Simulation summary

Task: estimate the PBEsol on HSE06 geometries result for O replacing N (ON) in AlN (aluminum nitride) (charge 0, spin 1/2, about Cs symmetry, nucleus: Al with 4 N at 1.89 to 1.92 Å, 2.95 Å from the atom with the most spin) (remark: this charge is never the stable one; the isotropic part lacks core polarization).
Answer: isotropic ²⁷Al HFCC -4.38 MHz and ²⁷Al dipolar hyperfine coupling b (A_∥ = a_iso + 2b) 2.44 MHz

Q: What does DD-r2SCAN give for Mn on B's site in BN (F-43m) (in its lowest form at each charge) (remark: the spin is unsure; not checked against measurements)?
A: The relaxation volume ΔV_rel of the +1 charge state, Fermi energy at the valence band edge is 8.3 Å³, the charge-state +1 relaxation volume, Fermi level pinned to the conduction band edge is 8.9 Å³, the lower bound over defect orientations of the formation energy change per unit tensile biaxial strain in the (001) plane, charge +1, Fermi level at VBM is -350 meV/%, the maximum dE_f/dε over defect orientations for biaxial tensile strain in the (001) plane, q = +1, E_F at the VBM is -301 meV/%, the lowest slope of formation energy vs. tensile strain among defect orientations, uniaxial stress along [110], charge +1, Fermi level at the valence band maximum is -177 meV/% and the max. dE_f/dε over orientations (uniaxial stress ∥ [110], tensile ε > 0, q = +1, E_F = E_VBM) is -152 meV/%.

Q: What does ωB97M-V//ωB97X-D3(BJ) give for the gas-phase dissociation AlH(OEt)⁻ → Al(OEt) + H⁻ (remark: not checked against measurements)?
A: The ΔE_diss(0 K) is 1.76 eV.

Q: What does r2SCAN+rVV10 give for the reaction S (adatom) + Si (top layer) → S (top layer) + Si (adatom) (incorporation of an adatom) on clean Si(001)-2×1, strained by −1.5% in its plane (2.29 nm² cell)?
A: The bond length averaged over the S adatom's bonds to the host lattice is 2.17 angstrom and the mean sulfur–host bond length with sulfur in the outermost layer is 2.33 angstrom.